Simulation summary

| compound | symmetry | system | functional | remark | substitution energy E_sub [eV] |
|---|---|---|---|---|---|
| NiCl2 | No. 186 | Se dopant on a Cl site (Se_Cl) (site 2 of 2), 1 in 16 | DFT-HSE06 | doubtful: it includes the strain energy of another functional's geometry | 2.58 |
| GeSe2 | I-42d | Ag substituting for Ge, 1 in 10 | DFT-PBEsol | doubtful: it relaxed to a cell whose proportions differ from the given one's by over 8% | 2.43 |
| YSr4Se5 | No. 87 | Hf dopant on a Sr site (Hf_Sr), 1 in 16 | r2SCAN+SOC | doubtful: it includes the strain energy of another functional's geometry | 3.76 |
| BaCaZn2Ga2 | P-3m1 | Al substituting for Ga, 1 in 8 | PET-MAD-S 1.6 (machine-learned potential) | - | 0.52 |
| NbW2MoS8 | P1 | Bi substituting for W (site 1 of 2), 1 in 6 | DFT-PBEsol | doubtful: it includes the strain energy of another functional's geometry | 5.56 |
| stannite-type SnZnAg2S4 | - | W dopant on a Sn site (W_Sn), 1 in 4 | r2SCAN+rVV10 | doubtful: it includes the strain energy of another functional's geometry | 1.23 |
| Hf2MoPtSi2 | Pmn21 | Zr substituting for Hf (9-fold site), 1 in 8 | DFT-r2SCAN | - | -0.20 |
| Pt3TaMg2 | No. 123 | Zn dopant on a Mg site (Zn_Mg), 1 in 8 | DFT (LDA) | - | 0.42 |